First-principles data

Task: estimate the r2SCAN+U+rVV10 result for the (001) surface of Ni2Mn3O8 in Pmn21 (remark: may be polar).
Answer: surface formation energy 1.01 J/m²

Task: estimate the r²SCAN result for Li2Mn2C12O12·2H2O in P2_1/c.
Answer: largest local moment 4.20 μ_B, saturation magnetisation μ_0M_s 0.00 T and E(lowest non-FM order) − E(FM) -4 meV per magnetic atom

Q: What does r²SCAN give for Hf7CrZn16O32 in C2/m?
A: The enthalpy of formation is -2.40 eV/atom.

Task: estimate the HSE result for AlGa3P4 in I-42m.
Answer: enthalpy of formation -0.57 eV/atom

Task: estimate the GGA-PBEsol result for the (10-1) surface of Y2GaSn in P21/m.
Answer: surface formation energy 0.92 J/m²

Q: What does the study of a defect (r2SCAN+rVV10, against HSE06's band edges) give for magnesium at an interstitial site in Sb8Se3S9 in P-1?
A: The defect formation energy (DFE) with E_F at the center of the band gap, under defect-favoring growth conditions is 1.12 eV and the ΔE_f of the interstitial (E_F at mid-gap, μ of the pure element) is -1.75 eV.

Task: estimate the r²SCAN result for TiGa2Al in P4/mmm.
Answer: density 5.82 g/cm³, energy relative to competing phases 72 meV atom⁻¹, energy of cohesion 3.85 eV/atom and DOS at the Fermi level 0.55 per eV per atom

Q: What does r²SCAN give for GaIn2Cu3Se6 in C2?
A: The lowest antisite pair formation energy is -0.02 eV.

Q: What does r²SCAN give for PbZr2C in P6_3/mmc?
A: The bulk modulus B is 125 GPa.

Task: estimate the r²SCAN result for a (001)-oriented Ti2LiO4 surface in C2/m.
Answer: surface formation energy 0.68 J/m²

Q: What does r²SCAN give for SrGeO3 in P21/c?
A: The enthalpy of formation is -2.50 eV/atom.

Task: estimate the r²SCAN result for Fe2Co2Al in I4/mmm.
Answer: enthalpy of formation -0.29 eV/atom

Task: estimate the r²SCAN result for a neutral vacancy on the silver sublattice in CdAg2GeTe2Se2 in C2 (in the silver-rich limit).
Answer: energy of formation 0.53 eV

Q: What does r²SCAN give for copper vanadium selenide (Cu3VSe4) in P-43m?
A: The density is 5.33 g/cm³, the energy relative to competing phases is -124 meV atom⁻¹ and the energy of cohesion is 3.89 eV/atom.

Task: estimate the r²SCAN result for dicobalt germanide (Co2Ge) in Pnma.
Answer: average vacancy-set energy 0.52 eV

Q: What does r²SCAN give for a neutral vacancy on the manganese sublattice in hexagonal GaPtMn?
A: The change in total supercell magnetisation on introducing a vacancy is -4.4 μ_B.